Au2 Cu1 Ta1 Te4 in Pma2, no. 28 by HSE06 with spin-orbit coupling → excess of the least direct gap over the band gap by HSE06 with spin-orbit coupling 0.01 eV, narrowing of HSE06's band gap by spin-orbit coupling 0.15 eV
Cu2 Li2 Se1 Si1 Te3 in Pnma, no. 62 by HSE06 with spin-orbit coupling → excess of the least direct gap over the band gap by HSE06 with spin-orbit coupling 0.29 eV, narrowing of HSE06's band gap by spin-orbit coupling 0.14 eV
Au3 Pb7 Pt7 Sc3 Sn3 Th3 Zr4 in R3m, no. 160 by HSE06 with spin-orbit coupling → excess of the least direct gap over the band gap by HSE06 with spin-orbit coupling 0.38 eV, narrowing of HSE06's band gap by spin-orbit coupling 0.22 eV
Bi1 Li7 S2 in I4$_{1}$md, no. 109 by HSE06 with spin-orbit coupling → excess of the least direct gap over the band gap by HSE06 with spin-orbit coupling 0.00 eV, narrowing of HSE06's band gap by spin-orbit coupling 0.32 eV
zinc-blende BP in F-43m by HSE06 with spin-orbit coupling → excess of the least direct gap over the band gap by HSE06 with spin-orbit coupling 2.36 eV, narrowing of HSE06's band gap by spin-orbit coupling 0.02 eV
Cu1 In2 Li1 S4 in I$\bar{4}$, no. 82 by HSE06 with spin-orbit coupling → excess of the least direct gap over the band gap by HSE06 with spin-orbit coupling 0.00 eV, narrowing of HSE06's band gap by spin-orbit coupling 0.01 eV
Bi4 Pb1 S7 in P$\bar{3}$m1, no. 164 by HSE06 with spin-orbit coupling → excess of the least direct gap over the band gap by HSE06 with spin-orbit coupling 0.00 eV, narrowing of HSE06's band gap by spin-orbit coupling 0.62 eV
CuAlTe2 in I-42d by HSE06 with spin-orbit coupling → excess of the least direct gap over the band gap by HSE06 with spin-orbit coupling 0.00 eV, narrowing of HSE06's band gap by spin-orbit coupling 0.22 eV
Cs1 K1 O3 Sn2 in R$\bar{3}$m, no. 166 by HSE06 with spin-orbit coupling → excess of the least direct gap over the band gap by HSE06 with spin-orbit coupling 0.00 eV, narrowing of HSE06's band gap by spin-orbit coupling 0.09 eV
Be4TeSe3 in P3m1 by HSE06 with spin-orbit coupling → excess of the least direct gap over the band gap by HSE06 with spin-orbit coupling 0.51 eV, narrowing of HSE06's band gap by spin-orbit coupling 0.31 eV
Bi1 S2 Tl1 in C2/m, no. 12 by HSE06 with spin-orbit coupling → excess of the least direct gap over the band gap by HSE06 with spin-orbit coupling 0.02 eV, narrowing of HSE06's band gap by spin-orbit coupling 0.42 eV
CaAg2SiSe4 in I222 by HSE06 with spin-orbit coupling → excess of the least direct gap over the band gap by HSE06 with spin-orbit coupling 0.51 eV, narrowing of HSE06's band gap by spin-orbit coupling 0.00 eV
Cs2 I6 Si1 in Fm$\bar{3}$m, no. 225 by HSE06 with spin-orbit coupling → excess of the least direct gap over the band gap by HSE06 with spin-orbit coupling 0.00 eV, narrowing of HSE06's band gap by spin-orbit coupling 0.14 eV
RbPb2BiSe4 in R-3m by HSE06 with spin-orbit coupling → excess of the least direct gap over the band gap by HSE06 with spin-orbit coupling 0.05 eV, narrowing of HSE06's band gap by spin-orbit coupling 0.48 eV
In5 Li1 S4 Se4 in F$\bar{4}$3m, no. 216 by HSE06 with spin-orbit coupling → excess of the least direct gap over the band gap by HSE06 with spin-orbit coupling 0.09 eV, narrowing of HSE06's band gap by spin-orbit coupling 0.07 eV
ordered InAs$_{0.25}$P$_{0.75}$ in Amm2, no. 38 by HSE06 with spin-orbit coupling → excess of the least direct gap over the band gap by HSE06 with spin-orbit coupling 0.00 eV, narrowing of HSE06's band gap by spin-orbit coupling 0.06 eV
hexagonal Al$_{4}$SiC$_{4}$ by HSE06 with spin-orbit coupling → excess of the least direct gap over the band gap by HSE06 with spin-orbit coupling 1.18 eV, narrowing of HSE06's band gap by spin-orbit coupling 0.01 eV
Bi1 Na1 S2 in Fdd2, no. 43 by HSE06 with spin-orbit coupling → excess of the least direct gap over the band gap by HSE06 with spin-orbit coupling 0.07 eV, narrowing of HSE06's band gap by spin-orbit coupling 0.79 eV
Cu1 S3 V1 in Pmn2$_{1}$, no. 31 by HSE06 with spin-orbit coupling → excess of the least direct gap over the band gap by HSE06 with spin-orbit coupling 0.36 eV, narrowing of HSE06's band gap by spin-orbit coupling 0.01 eV
HgBe2Te3 in Cmc21 by HSE06 with spin-orbit coupling → excess of the least direct gap over the band gap by HSE06 with spin-orbit coupling 0.22 eV, narrowing of HSE06's band gap by spin-orbit coupling 0.32 eV
Al1 Be2 Cu1 Te4 in Pmn2$_{1}$, no. 31 by HSE06 with spin-orbit coupling → excess of the least direct gap over the band gap by HSE06 with spin-orbit coupling 0.33 eV, narrowing of HSE06's band gap by spin-orbit coupling 0.23 eV
red lead (Pb$_{3}$O$_{4}$) by HSE06 with spin-orbit coupling → excess of the least direct gap over the band gap by HSE06 with spin-orbit coupling 0.04 eV, narrowing of HSE06's band gap by spin-orbit coupling 0.06 eV
CuZn2AlTe4 in I-42m by HSE06 with spin-orbit coupling → excess of the least direct gap over the band gap by HSE06 with spin-orbit coupling 0.00 eV, narrowing of HSE06's band gap by spin-orbit coupling 0.25 eV
monoclinic perovskite BiScO$_{3}$ by HSE06 with spin-orbit coupling → excess of the least direct gap over the band gap by HSE06 with spin-orbit coupling 0.16 eV, narrowing of HSE06's band gap by spin-orbit coupling 0.27 eV